Relaxed structures from a DFT study of interstitial Mn in B4C (Cm)

They can include metastable forms and reference structures, such as a clean host or a free molecule. Learned potentials proposed many of the starting structures, and made any amorphous part.

A periodic cell (B96C24Mn, charge +3, net moment 4 μB), relaxed in HSE06:
121
Lattice="-4.8622 0 8.8409 -8.7521 -5.594 -0.0004 8.7521 -5.594 0.0004" pbc="T T T"
B 4.37 -2.808 0.001
B 2.546 -8.37 0.103
B 0.843 -9.789 0.526
B -3.509 -6.971 0.531
B 0.841 -7.016 0.526
B 5.269 -6.942 0.519
B -3.486 -4.267 0.517
B 0.863 -4.16 0.517
B 5.246 -4.237 0.531
B 0.866 -1.452 0.516
B -6.372 -6.514 1.335
B 2.331 -6.499 1.293
B -6.418 -4.716 1.297
B 2.381 -4.697 1.331
B -2.002 -3.714 1.342
B -2 -1.902 1.343
B -0.591 -10.294 1.434
B -2.007 -9.301 1.354
B -4.952 -7.494 1.429
B -2.008 -7.503 1.352
B 3.8 -7.508 1.39
B -0.592 -6.507 1.436
B -0.576 -4.696 1.431
B -4.955 -3.7 1.392
B 3.801 -3.713 1.431
B -0.575 -0.917 1.434
B 0.927 -9.78 2.275
B -3.442 -6.98 2.277
B 0.924 -7.022 2.274
B 5.317 -6.965 2.277
B -3.437 -4.241 2.274
B 0.948 -4.181 2.268
B 5.311 -4.226 2.277
B 0.95 -1.432 2.267
B -2.565 -8.4 2.8
B -6.93 -5.597 2.784
B 1.821 -5.612 2.786
B -2.586 -2.806 2.794
B -4.366 -8.401 2.903
B -8.729 -5.605 2.901
B 0.024 -5.602 2.902
B -4.379 -2.807 2.902
C 1.08 -8.4 3.079
C -3.308 -5.603 3.096
C 5.444 -5.603 3.097
C 1.063 -2.805 3.091
B -0.267 -8.401 3.555
B -4.652 -5.613 3.579
B 4.101 -5.592 3.58
B -0.288 -2.805 3.558
C -1.603 -8.4 4.087
C -5.996 -5.599 4.076
C 2.755 -5.608 4.075
C -1.631 -2.806 4.071
C -5.121 -8.401 4.381
C -9.445 -5.609 4.393
B -2.419 -5.598 4.403
C -0.694 -5.595 4.393
B -6.814 -2.807 4.412
C -5.089 -2.806 4.387
B 1.919 -2.807 4.415
B -2.418 -0.018 4.404
B -1.533 -9.769 4.935
B -1.53 -7.031 4.933
B 2.815 -6.969 4.937
B -5.989 -6.947 4.938
B 2.765 -4.259 4.937
B -5.935 -4.238 4.935
B -1.56 -4.163 4.938
B -1.556 -1.451 4.938
B -4.506 -9.346 5.716
B -4.507 -7.457 5.715
B -3.002 -10.339 5.828
B 1.38 -7.491 5.847
B -8.812 -6.514 5.762
B -3 -6.461 5.831
B -0.03 -6.49 5.754
B -8.783 -4.717 5.754
B -0.06 -4.694 5.759
B -7.373 -3.714 5.848
B -4.43 -3.706 5.754
B -4.43 -1.911 5.752
B -7.4 -7.494 5.858
B -3.001 -4.679 5.851
B 1.352 -3.711 5.86
B -3.001 -0.932 5.852
B -5.899 -6.965 6.704
B -1.401 -6.998 6.718
B 2.893 -6.98 6.682
B -10.158 -4.206 6.723
B -5.859 -4.226 6.681
B -1.487 -4.167 6.692
B 2.855 -4.241 6.703
B -1.487 -1.445 6.692
Mn -3.017 -8.402 6.805
B -9.353 -5.631 7.219
B -0.6 -5.574 7.219
B -4.98 -2.806 7.2
B -6.819 -8.401 7.345
B -5.052 -8.399 7.288
B -11.156 -5.626 7.335
B -2.403 -5.58 7.333
B -6.766 -2.806 7.315
C -5.736 -5.594 7.511
C 3.018 -5.612 7.51
C -1.355 -2.806 7.518
C -1.308 -8.395 7.576
B -7.079 -5.601 7.988
B 1.675 -5.605 7.989
B -2.701 -2.805 7.997
C -8.416 -5.614 8.506
C 0.338 -5.593 8.507
C -4.044 -2.806 8.496
C -3.963 -8.402 8.562
C -7.522 -8.4 8.832
C -11.9 -5.621 8.808
B -4.88 -5.591 8.831
C -3.15 -5.58 8.806
B -9.135 -2.809 8.828
C -7.457 -2.804 8.822
B -4.88 -0.024 8.832

A periodic cell (B96C24Mn, charge +2, net moment 5 μB), relaxed in HSE06:
121
Lattice="-4.8622 0 8.8409 -8.7521 -5.594 -0.0004 8.7521 -5.594 0.0004" pbc="T T T"
B -4.375 -2.797 0.003
B 0.865 -9.727 0.515
B 0.863 -7.055 0.515
B 5.248 -6.956 0.528
B -3.443 -6.943 0.505
B -3.506 -4.231 0.528
B 0.815 -4.232 0.483
B 5.307 -4.246 0.506
B 0.816 -1.362 0.485
B -1.973 -9.283 1.343
B -1.971 -7.504 1.34
B -6.349 -6.347 1.331
B 2.406 -4.847 1.326
B -2.006 -3.7 1.345
B -2.003 -1.899 1.343
B -0.57 -10.251 1.43
B 3.816 -7.492 1.44
B -4.824 -7.394 1.426
B 2.369 -6.565 1.356
B -0.573 -6.524 1.433
B -0.602 -4.716 1.428
B -6.38 -4.629 1.353
B 3.926 -3.787 1.429
B -4.939 -3.689 1.442
Mn 2.145 -2.796 1.369
B -0.604 -0.871 1.431
B -3.384 -9.826 2.283
B 0.93 -9.735 2.277
B -3.381 -6.953 2.282
B 0.928 -7.044 2.276
B 5.323 -6.967 2.279
B -7.877 -6.935 2.304
B -3.432 -4.218 2.278
B 0.876 -4.248 2.303
B -2.526 -8.39 2.797
B 1.808 -5.64 2.804
B -6.945 -5.545 2.806
B -2.559 -2.796 2.794
B -4.309 -8.388 2.917
B -8.753 -5.551 2.919
B -0.001 -5.631 2.919
B -4.349 -2.795 2.914
C 1.067 -8.389 3.114
C -3.291 -5.59 3.106
C 5.461 -5.595 3.108
C 1.047 -2.795 3.115
B -0.268 -8.39 3.613
B -4.637 -5.574 3.588
B 4.114 -5.612 3.587
B -0.307 -2.796 3.58
C -1.611 -8.39 4.099
C -5.987 -5.585 4.076
C 2.764 -5.601 4.075
C -1.631 -2.796 4.098
B -6.807 -8.391 4.432
C -5.074 -8.392 4.388
C -9.466 -5.586 4.406
B -2.434 -5.592 4.432
C -0.715 -5.602 4.406
B -6.808 -2.796 4.427
C -5.083 -2.797 4.399
B -2.434 -0.003 4.432
B -5.936 -6.95 4.933
B 2.814 -6.957 4.948
B -5.94 -4.23 4.947
B 2.814 -4.238 4.935
B -1.567 -9.752 4.954
B -1.569 -7.03 4.955
B -1.563 -4.162 4.953
B -1.564 -1.433 4.954
B -4.432 -9.294 5.755
B -7.381 -7.478 5.847
B -4.429 -7.493 5.751
B -8.807 -6.492 5.765
B -0.059 -6.499 5.768
B -8.808 -4.694 5.766
B -0.053 -4.701 5.761
B -4.437 -3.699 5.762
B -4.434 -1.9 5.76
B -3.006 -10.275 5.858
B 1.371 -7.479 5.859
B -3.008 -6.501 5.86
B -3.007 -4.682 5.864
B -7.384 -3.702 5.86
B 1.369 -3.704 5.851
B -3.009 -0.906 5.867
B -1.486 -9.758 6.697
B -5.863 -6.969 6.677
B -1.489 -7.021 6.697
B 2.888 -6.964 6.693
B -5.868 -4.222 6.691
B -1.485 -4.178 6.698
B 2.886 -4.215 6.678
B -1.488 -1.412 6.699
B -4.988 -8.39 7.194
B -9.366 -5.587 7.217
B -0.614 -5.599 7.217
B -5.008 -2.797 7.201
B -6.772 -8.388 7.312
B -11.161 -5.575 7.329
B -2.409 -5.608 7.329
B -6.79 -2.795 7.332
C -1.35 -8.39 7.524
C -5.731 -5.603 7.502
C 3.022 -5.583 7.503
C -1.318 -2.796 7.521
B -2.713 -2.797 7.799
B -2.701 -8.391 7.973
B -7.08 -5.576 7.961
B 1.673 -5.61 7.961
C -4.044 -8.391 8.484
C -8.408 -5.583 8.498
C 0.344 -5.603 8.497
C -4.021 -2.796 8.472
B -4.892 -11.147 8.828
B -9.184 -8.392 8.824
C -7.474 -8.392 8.809
C -11.901 -5.551 8.809
B -4.893 -5.636 8.827
C -3.151 -5.638 8.808
C -7.514 -2.797 8.822

A periodic cell (B96C24Mn, net moment 3 μB), relaxed in HSE06 with forces of up to 0.13 eV/Å left:
121
Lattice="-4.8622 0 8.8409 -8.7521 -5.594 -0.0004 8.7521 -5.594 0.0004" pbc="T T T"
B 0.864 -9.74 0.507
B -3.463 -6.952 0.504
B 0.865 -7.041 0.508
B 5.246 -6.957 0.523
B -3.507 -4.231 0.522
B 0.813 -4.183 0.486
B 5.289 -4.236 0.505
B 0.814 -1.409 0.487
B -1.976 -9.284 1.339
B -1.974 -7.5 1.336
B 2.369 -6.535 1.346
B -6.35 -6.381 1.314
B 2.403 -4.81 1.31
B -6.383 -4.656 1.342
B -2.005 -3.701 1.343
B -2.003 -1.897 1.34
B -0.571 -10.253 1.427
B 3.808 -7.489 1.432
B -4.846 -7.414 1.434
B -0.572 -6.523 1.43
B -0.595 -4.714 1.433
B 3.905 -3.77 1.435
B -4.946 -3.694 1.434
Mn 2.13 -2.797 1.39
B -0.596 -0.875 1.434
B -3.39 -9.82 2.279
B 0.93 -9.744 2.27
B -7.861 -6.96 2.303
B -3.388 -6.96 2.279
B 0.929 -7.036 2.271
B 5.319 -6.968 2.272
B -3.435 -4.218 2.271
B 0.891 -4.224 2.304
B -2.521 -8.39 2.792
B -6.95 -5.551 2.795
B 1.803 -5.634 2.795
B -2.562 -2.796 2.79
B -4.298 -8.389 2.916
B -8.748 -5.562 2.911
B 0.004 -5.623 2.912
B -4.353 -2.795 2.906
C 1.079 -8.389 3.103
C -3.292 -5.591 3.101
C 5.461 -5.596 3.102
C 1.048 -2.795 3.141
B -0.261 -8.391 3.581
B -4.642 -5.582 3.568
B 4.111 -5.605 3.57
B -0.297 -2.798 3.591
C -1.598 -8.391 4.09
C -5.987 -5.585 4.07
C 2.766 -5.599 4.071
C -1.633 -2.796 4.092
B -6.807 -8.391 4.441
C -5.072 -8.39 4.388
C -9.464 -5.583 4.398
B -2.433 -5.592 4.429
C -0.713 -5.605 4.398
B -6.806 -2.797 4.418
C -5.081 -2.797 4.394
B -2.433 -0.003 4.429
B -1.562 -9.751 4.947
B -1.561 -7.031 4.947
B 2.817 -6.958 4.942
B -5.935 -6.949 4.935
B -5.935 -4.227 4.942
B 2.817 -4.237 4.935
B -1.566 -4.16 4.954
B -1.566 -1.435 4.954
B -4.426 -7.493 5.747
B -3.001 -10.277 5.849
B -4.428 -9.293 5.75
B 1.368 -7.481 5.845
B -8.814 -6.494 5.763
B -0.058 -6.495 5.761
B -8.809 -4.696 5.757
B -0.059 -4.698 5.761
B -7.385 -3.702 5.847
B -4.43 -3.697 5.764
B -4.429 -1.901 5.76
B -7.378 -7.478 5.855
B -3.002 -6.501 5.851
B -3.004 -4.683 5.859
B 1.373 -3.704 5.857
B -3.006 -0.907 5.861
B -1.487 -9.765 6.691
B -5.858 -6.967 6.68
B -1.488 -7.016 6.691
B 2.884 -6.968 6.684
B -5.87 -4.217 6.685
B -1.489 -4.156 6.701
B 2.893 -4.218 6.68
B -1.49 -1.437 6.701
B -4.98 -8.39 7.192
B -9.369 -5.596 7.206
B -0.616 -5.591 7.207
B -5 -2.795 7.198
B -6.763 -8.389 7.319
B -11.166 -5.587 7.315
B -2.413 -5.597 7.316
B -6.79 -2.795 7.315
C -1.351 -8.39 7.516
C -5.734 -5.598 7.505
C 3.018 -5.587 7.504
C -1.352 -2.796 7.512
B -2.7 -8.389 7.973
B -7.081 -5.578 7.968
B 1.672 -5.609 7.968
B -2.609 -2.793 8.289
C -4.041 -8.39 8.484
C -8.412 -5.584 8.494
C 0.342 -5.602 8.494
C -4.084 -2.795 8.468
B -4.89 -11.163 8.837
B -9.19 -8.392 8.801
C -7.467 -8.391 8.813
C -11.911 -5.551 8.792
B -4.888 -5.617 8.837
C -3.157 -5.638 8.793
B -9.239 -2.798 8.838
C -7.513 -2.797 8.814

A periodic cell (B96C24Mn, charge -1, net moment 2 μB), relaxed in HSE06:
121
Lattice="-4.8622 0 8.8409 -8.7521 -5.594 -0.0004 8.7521 -5.594 0.0004" pbc="T T T"
B 0.015 -5.571 0.001
B 0.877 -9.72 0.5
B 0.887 -6.998 0.518
B 5.252 -6.962 0.513
B -3.48 -4.211 0.516
B 5.275 -4.239 0.524
B 0.888 -4.127 0.514
B 0.936 -1.433 0.541
B -3.477 -6.964 0.557
B -1.963 -9.295 1.341
B -1.961 -7.496 1.347
B 2.39 -6.482 1.337
B -6.348 -4.777 1.312
B 2.396 -4.689 1.342
B -1.98 -3.691 1.341
B -1.981 -1.893 1.329
B -0.544 -10.268 1.421
B 3.809 -7.488 1.42
B -0.548 -6.489 1.433
B -0.55 -4.677 1.433
B -4.943 -3.716 1.422
B -0.547 -0.893 1.419
B 3.857 -3.748 1.456
B -4.9 -7.572 1.605
B -6.313 -6.642 1.665
B 0.992 -9.762 2.244
B -3.365 -6.995 2.301
B 0.967 -7.007 2.265
B 5.329 -6.978 2.253
B -3.421 -4.223 2.262
B 0.958 -4.168 2.272
B 5.369 -4.241 2.265
B 0.918 -1.429 2.319
B -2.496 -8.404 2.786
B -6.939 -5.587 2.84
B 1.836 -5.585 2.787
B -2.552 -2.797 2.779
B -4.286 -8.431 2.946
B -8.718 -5.578 2.897
B 0.039 -5.591 2.902
B -4.347 -2.799 2.895
C 1.126 -8.386 3.074
C -3.297 -5.601 3.096
C 5.48 -5.61 3.065
C 1.068 -2.822 3.132
B -0.221 -8.398 3.527
B -4.653 -5.597 3.56
B 4.137 -5.589 3.555
B -0.273 -2.799 3.588
C -1.55 -8.368 4.059
C -5.975 -5.561 4.117
C 2.796 -5.581 4.073
C -1.618 -2.79 4.073
B -2.401 -11.18 4.368
B -6.789 -8.384 4.422
C -5.057 -8.383 4.405
B 1.967 -8.379 4.411
C -9.438 -5.57 4.365
B -2.424 -5.584 4.42
C -0.69 -5.585 4.392
C -5.063 -2.786 4.397
B -1.519 -9.734 4.887
B -1.536 -7.017 4.933
B -5.921 -6.941 4.947
B 2.832 -6.944 4.938
B -1.55 -4.151 4.944
B 2.835 -4.222 4.943
B -1.55 -1.424 4.921
B -5.912 -4.208 4.96
B -2.987 -10.232 5.748
B -8.794 -6.476 5.732
B -8.783 -4.674 5.73
B -4.419 -9.27 5.752
B -7.366 -7.471 5.844
B -4.416 -7.479 5.763
B 1.387 -7.47 5.839
B -2.986 -6.491 5.846
B -0.041 -6.482 5.759
B -0.045 -4.685 5.76
B -7.36 -3.682 5.843
B -4.408 -3.678 5.777
B -4.414 -1.882 5.751
B -2.998 -0.878 5.782
B -2.989 -4.675 5.852
B 1.39 -3.693 5.852
B -1.471 -9.724 6.616
B -1.48 -1.429 6.648
B -5.854 -6.955 6.693
B -1.478 -7 6.685
B 2.9 -6.955 6.686
B -5.849 -4.196 6.698
B -1.48 -4.158 6.692
B 2.905 -4.208 6.691
B -4.974 -8.375 7.209
B -9.358 -5.551 7.151
B -0.605 -5.581 7.201
B -11.277 -5.455 7.176
B -4.961 -2.776 7.225
B -6.771 -8.382 7.322
B -2.399 -5.575 7.318
B -6.768 -2.781 7.314
C -1.358 -8.383 7.496
C -5.732 -5.577 7.523
C 3.002 -5.58 7.509
C -1.364 -2.815 7.498
B -2.703 -8.389 7.987
B -7.082 -5.594 7.996
B 1.666 -5.596 7.988
B -2.644 -2.469 8.187
C -4.038 -8.343 8.504
C -8.42 -5.574 8.503
C 0.333 -5.596 8.502
C -4.05 -2.784 8.517
C -11.987 -5.391 8.595
B -4.858 -11.18 8.823
C -7.493 -8.385 8.819
B -0.486 -8.395 8.825
Mn -10.416 -6.506 8.769
C -3.118 -5.57 8.814
C -7.497 -2.788 8.807
B -0.478 -2.821 8.835

A periodic cell (B96C24Mn, charge -2, net moment 1 μB), relaxed in HSE06 with forces of up to 0.11 eV/Å left:
121
Lattice="-4.8622 0 8.8409 -8.7521 -5.594 -0.0004 8.7521 -5.594 0.0004" pbc="T T T"
B -0.009 -11.182 0.008
C -2.639 -8.394 0.013
B -0.01 -5.599 0.009
B -4.378 -2.796 0.013
B 4.105 -2.797 0.128
B 0.846 -9.736 0.526
B -3.485 -6.989 0.52
B 0.846 -7.044 0.528
B 5.249 -6.952 0.53
B -3.505 -4.236 0.528
B 5.264 -4.201 0.525
B 0.833 -4.147 0.523
B 0.833 -1.447 0.526
B -1.981 -9.274 1.338
B -1.98 -7.509 1.335
B -2.007 -3.697 1.334
B -2.005 -1.901 1.332
B -0.592 -10.268 1.433
B 2.328 -6.574 1.377
B -0.595 -6.506 1.437
B -6.374 -6.333 1.386
B 2.377 -4.855 1.384
B -0.592 -4.691 1.437
B -6.424 -4.616 1.374
Mn 2.343 -2.797 1.437
B -0.593 -0.896 1.438
B 3.808 -7.488 1.455
B -4.947 -3.691 1.456
B -4.883 -7.12 1.602
B 3.866 -4.067 1.612
B 0.891 -9.736 2.286
B -7.842 -6.978 2.299
B 0.89 -7.042 2.286
B 5.334 -6.956 2.283
B -3.336 -6.912 2.296
B 5.417 -4.274 2.299
B -3.421 -4.227 2.281
B 0.912 -4.206 2.298
B -2.552 -8.39 2.803
B 1.747 -5.648 2.841
B -7.004 -5.536 2.84
B -2.55 -2.796 2.793
B -4.396 -8.389 2.901
B -8.766 -5.569 2.923
B -0.014 -5.614 2.924
B -4.332 -2.794 2.913
C 1.058 -8.389 3.126
B -4.683 -5.834 3.129
C -3.234 -5.571 3.121
C 5.518 -5.612 3.124
B 4.067 -5.35 3.127
C 1.109 -2.795 3.131
B -0.282 -8.391 3.602
B -0.247 -2.799 3.56
C -5.919 -5.605 4.005
C 2.831 -5.582 4.007
C -1.62 -8.391 4.108
C -1.585 -2.796 4.084
C -5.063 -8.39 4.422
C -9.464 -5.586 4.418
C -0.714 -5.602 4.417
B -6.772 -2.796 4.413
C -5.051 -2.796 4.389
B -2.443 -0.02 4.45
B -6.787 -8.391 4.46
B -2.444 -5.574 4.45
B -5.918 -6.935 4.923
B 2.875 -6.927 4.902
B -5.878 -4.259 4.9
B 2.833 -4.253 4.925
B -1.561 -9.757 4.962
B -1.562 -7.024 4.962
B -1.545 -4.158 4.965
B -1.548 -1.437 4.965
B -4.427 -9.296 5.775
B -4.425 -7.491 5.77
B 1.407 -7.474 5.828
B -8.801 -6.488 5.774
B -0.043 -6.501 5.769
B -8.794 -4.692 5.765
B -0.044 -4.705 5.772
B -7.348 -3.708 5.829
B -4.408 -3.699 5.764
B -4.405 -1.902 5.759
B -2.998 -10.284 5.866
B -7.368 -7.472 5.856
B -3 -6.492 5.869
B -2.988 -4.675 5.872
B 1.382 -3.708 5.861
B -2.992 -0.91 5.875
B -1.479 -9.768 6.704
B -5.862 -6.961 6.688
B -1.481 -7.011 6.704
B 2.912 -6.968 6.671
B -5.845 -4.219 6.671
B -1.469 -4.154 6.713
B 2.889 -4.224 6.69
B -1.473 -1.436 6.712
B -5 -8.389 7.207
B -9.353 -5.594 7.217
B -0.599 -5.591 7.217
B -4.964 -2.797 7.199
B -6.795 -8.388 7.339
B -11.154 -5.59 7.336
B -2.401 -5.591 7.339
B -6.766 -2.796 7.301
C -1.362 -8.39 7.533
C -5.727 -5.589 7.518
C 3.025 -5.598 7.517
C -1.335 -2.793 7.494
B -2.715 -8.389 7.987
B -7.07 -5.591 8.007
B 1.684 -5.601 8.006
B -2.531 -2.794 8.364
C -4.058 -8.389 8.496
C -8.407 -5.594 8.509
C 0.348 -5.593 8.51
C -4.04 -2.795 8.483
C -3.15 -5.638 8.826
C -11.901 -5.548 8.826
C -7.51 -2.796 8.807

A periodic cell (B96C24Mn, charge -3), relaxed in HSE06 with forces of up to 0.11 eV/Å left:
121
Lattice="-4.8622 0 8.8409 -8.7521 -5.594 -0.0004 8.7521 -5.594 0.0004" pbc="T T T"
C -2.61 -8.392 0.02
B 0.016 -5.572 0.009
B -4.376 -2.796 0.008
B 0.017 -0.02 0.008
B 4.003 -2.797 0.202
B 0.846 -9.746 0.527
B -3.485 -7.002 0.522
B 0.851 -7.033 0.527
B 5.249 -6.949 0.526
B -3.501 -4.238 0.523
B 5.268 -4.186 0.525
B 0.842 -4.07 0.526
B 0.842 -1.523 0.527
B -1.967 -9.274 1.336
B -1.968 -7.505 1.335
B -2.006 -3.695 1.328
B -2.007 -1.9 1.327
B -0.588 -10.286 1.425
B 3.806 -7.487 1.448
B 2.33 -6.558 1.373
B -0.587 -6.492 1.428
B -6.352 -6.354 1.391
B 2.399 -4.831 1.389
B -0.59 -4.682 1.434
B -6.424 -4.63 1.37
B -4.946 -3.698 1.448
B -0.591 -0.907 1.433
Mn 2.375 -2.796 1.54
B -4.861 -7.089 1.618
B 3.891 -4.099 1.625
B -3.313 -9.868 2.308
B 0.894 -9.746 2.28
B 0.897 -7.033 2.278
B 5.334 -6.956 2.279
B -3.315 -6.912 2.307
B -3.417 -4.229 2.275
B 0.914 -4.183 2.3
B 0.913 -1.409 2.3
B -2.537 -8.39 2.801
B 1.748 -5.639 2.836
B -7.005 -5.547 2.835
B -2.552 -2.796 2.787
B -4.449 -8.389 2.884
B -8.763 -5.587 2.919
B -0.01 -5.601 2.92
B -4.337 -2.796 2.899
C 1.053 -8.39 3.106
B -4.672 -5.857 3.093
C -3.223 -5.564 3.122
C 5.532 -5.619 3.124
B 4.08 -5.327 3.091
C 1.109 -2.795 3.16
B -0.289 -8.394 3.577
B -0.248 -2.798 3.565
C -5.912 -5.618 3.99
C 2.841 -5.569 3.991
C -1.611 -8.392 4.119
C -1.591 -2.796 4.083
C -5.065 -8.387 4.429
C -9.462 -5.595 4.422
C -0.712 -5.589 4.42
B -6.778 -2.797 4.393
C -5.057 -2.793 4.371
B -6.784 -8.392 4.477
B -2.444 -5.568 4.452
B -2.442 -0.028 4.452
B -5.915 -6.933 4.927
B 2.871 -6.92 4.878
B -5.877 -4.266 4.875
B 2.841 -4.254 4.927
B -1.561 -9.761 4.964
B -1.557 -7.019 4.962
B -1.55 -4.15 4.975
B -1.549 -1.444 4.975
B -4.415 -3.696 5.745
B -4.417 -1.9 5.741
B -4.42 -9.293 5.776
B -4.42 -7.488 5.772
B 1.397 -7.471 5.806
B -8.804 -6.501 5.787
B -0.044 -6.485 5.764
B -8.798 -4.701 5.763
B -0.051 -4.686 5.786
B -7.355 -3.716 5.806
B -2.997 -10.29 5.866
B -7.363 -7.476 5.871
B -2.995 -6.491 5.868
B -2.994 -4.675 5.874
B 1.39 -3.709 5.875
B -2.995 -0.915 5.876
B 2.895 -6.965 6.648
B -5.857 -4.223 6.646
B -1.479 -9.773 6.704
B -5.856 -6.958 6.695
B -1.476 -7.006 6.702
B 2.9 -4.227 6.695
B -1.488 -4.142 6.736
B -1.487 -1.449 6.734
B -4.991 -8.388 7.209
B -9.354 -5.601 7.22
B -0.599 -5.583 7.221
B -5.002 -2.796 7.153
B -11.155 -5.594 7.338
B -2.4 -5.592 7.341
B -6.784 -2.798 7.274
B -6.782 -8.391 7.353
C -1.363 -8.39 7.527
C -5.72 -5.578 7.52
C 3.034 -5.609 7.518
C -1.403 -2.793 7.548
B -2.713 -8.389 7.992
B -7.061 -5.594 8.016
B 1.695 -5.599 8.017
C -4.123 -2.795 8.42
C -4.053 -8.389 8.502
C -8.402 -5.598 8.506
C 0.355 -5.589 8.507
B -2.612 -2.794 8.45
C -3.136 -5.631 8.827
C -11.887 -5.55 8.828
C -7.511 -2.794 8.796

A periodic cell (B96C24Mn, charge +5), relaxed in HSE06 with forces of up to 0.10 eV/Å left:
121
Lattice="-4.8622 0 8.8409 -8.7521 -5.594 -0.0004 8.7521 -5.594 0.0004" pbc="T T T"
B 0.856 -9.751 0.512
B -3.517 -6.964 0.507
B 0.863 -7.034 0.508
B 5.206 -6.919 0.504
B -3.542 -4.268 0.504
B 0.91 -4.172 0.486
B 5.239 -4.227 0.508
B 0.909 -1.428 0.486
B -2.013 -9.293 1.334
B -2.012 -7.497 1.328
B -6.347 -6.481 1.316
B 2.36 -6.495 1.333
B -6.393 -4.697 1.33
B 2.403 -4.707 1.318
B -2.086 -3.698 1.318
B -2.087 -1.898 1.32
B -0.586 -10.27 1.439
B -4.95 -7.488 1.42
B 3.793 -7.478 1.443
B -0.588 -6.515 1.432
B -0.519 -4.736 1.445
B -4.959 -3.71 1.441
B 3.803 -3.703 1.422
B -0.528 -0.862 1.452
B 0.942 -9.742 2.269
B -7.744 -6.999 2.286
B -3.441 -6.974 2.255
B 0.94 -7.041 2.266
B 5.285 -6.938 2.284
B -3.464 -4.248 2.282
B 0.991 -4.201 2.283
B 5.312 -4.215 2.256
Mn -0.56 -2.796 2.325
B -2.559 -8.39 2.779
B -6.926 -5.57 2.809
B 1.824 -5.62 2.808
B -2.588 -2.797 2.846
B -4.346 -8.391 2.891
B 0.022 -5.646 2.933
B -8.73 -5.546 2.941
B -4.397 -2.802 2.926
C 1.068 -8.393 3.093
C -3.306 -5.605 3.082
C 5.445 -5.585 3.088
C 1.093 -2.801 3.139
B -0.278 -8.39 3.585
B -4.648 -5.611 3.57
B 4.102 -5.573 3.573
C -1.624 -8.39 4.071
C -5.988 -5.586 4.083
C 2.761 -5.596 4.082
C -1.514 -2.795 4.078
B -6.72 -8.388 4.402
C -5.037 -8.385 4.393
B 1.936 -8.39 4.414
C -9.474 -5.563 4.391
B -2.453 -5.616 4.4
C -0.725 -5.621 4.384
B 6.299 -5.574 4.404
C -5.088 -2.795 4.408
B 0.082 -2.826 4.543
B -1.577 -9.738 4.937
B -1.572 -7.041 4.933
B 2.807 -6.956 4.944
B -5.923 -6.93 4.933
B 2.824 -4.256 4.933
B -5.941 -4.228 4.943
B -1.584 -4.19 4.916
B -1.575 -1.401 4.918
B -8.852 -6.486 5.714
B -0.054 -6.504 5.748
B -0.107 -4.698 5.701
B -3.018 -10.281 5.843
B -4.441 -9.298 5.753
B -7.396 -7.489 5.804
B -4.439 -7.484 5.756
B 1.366 -7.479 5.841
B -3.013 -6.499 5.844
B -8.809 -4.681 5.75
B -3.027 -4.682 5.838
B -7.387 -3.703 5.845
B -4.441 -3.698 5.762
B 1.359 -3.685 5.802
B -4.441 -1.896 5.761
B -3.024 -0.911 5.839
B -1.495 -9.763 6.686
B -5.872 -6.954 6.693
B -1.485 -7.013 6.681
B 2.877 -6.968 6.689
B -5.875 -4.215 6.687
B -1.514 -4.168 6.68
B 2.878 -4.231 6.691
B -1.513 -1.422 6.68
B -5.029 -8.392 7.21
B -9.375 -5.6 7.201
B -0.618 -5.581 7.196
B -4.999 -2.795 7.208
B -6.822 -8.389 7.319
B -11.17 -5.597 7.308
B -2.415 -5.59 7.305
B -6.792 -2.795 7.313
C -1.374 -8.384 7.513
C -5.744 -5.587 7.51
C 3.01 -5.596 7.511
C -1.36 -2.795 7.487
B -2.732 -8.391 7.966
B -7.097 -5.598 7.964
B 1.658 -5.591 7.968
B -2.71 -2.796 7.957
C -4.075 -8.395 8.49
C -8.433 -5.608 8.485
C 0.321 -5.581 8.487
C -4.048 -2.799 8.502
C -7.532 -8.391 8.801
B -0.511 -8.392 8.824
C -11.885 -5.593 8.801
B -4.86 -5.6 8.811
C -3.13 -5.595 8.799
B 3.891 -5.59 8.812
C -7.562 -2.795 8.787
B -0.504 -2.799 8.821
